Calculated properties

Si(111), with one F on each top Si atom, etch step (*Si)3Si• + IF5(g) → (*Si)3SiF + IF4(g) (the dangling bond taking F from IF5), 1.15 nm² cell
functional: transition-state theory on HSE06-D3(BJ)//r²SCAN+rVV10 with a ωB97M-V cluster correction
remark: r2SCAN+rVV10 missed its lab check on barriers; semilocal DFT tends to lower or remove radicals' barriers
log10 of the rate of passing over the activation barrier in s⁻¹ per available site, gas reactant at 1 Torr, 25 °C: 0.5
log10 of the rate of passing over the activation barrier in s⁻¹ per available site, gas reactant at 1 Torr, 250 °C: 1.2
log10 of the rate of passing over the activation barrier in s⁻¹ per available site, gas reactant at 1 Torr, 600 °C: 1.7
log10(k/s⁻¹) from the adsorbed state at 25 °C: 6.5
log10(k/s⁻¹) from the adsorbed state at 250 °C: 9.2
log10(k/s⁻¹) from the adsorbed state at 600 °C: 10.7